[r2SCAN meta-GGA] P replacing Cu at the (211) twin in θ CuAl2, most favorable segregation site, 1 solute per 0.74 nm²: shortest P-Cu distance from the solute = 2.32 angstrom, shortest P-Al distance from the solute = 2.52 angstrom, q_Bader of the P solute = -1.77 e, P solute Voronoi volume = 13.4 Å3
[r2SCAN meta-GGA] phosphorus at the coincidence-lattice interface of copper (111) with the (0001) face of β-phase Si3N4, most stable site, solute coverage 1 atom per 0.50 nm², 9:1 coincidence cell, 0° rotation, Si3N4 strained -0.3% and -0.3% (remark: an idealized interface, with no sites tried inside the Si3N4): shortest P-Cu distance from the solute = 2.41 angstrom, q_Bader of the P solute = -0.58 e, atomic magnetic moment of the P solute, Hirshfeld partitioning = 0.00 μB, P solute Voronoi volume = 12.4 Å3
[r2SCAN meta-GGA] P at the Σ5 (001) twist boundary in face-centred cubic Cu, most favorable segregation site, 1 solute per 0.64 nm²: shortest P-Cu distance from the solute = 2.29 angstrom, q_Bader of the P solute = -0.56 e, P solute Voronoi volume = 11.2 Å3